{"compound": "tetragonal Ba2AlF7", "space_group": "P42/m", "method": "DD-RSH-CAM with spin-orbit coupling", "offset of the lowest direct gap above the band gap calculated with DD-RSH-CAM [eV]": 0.00}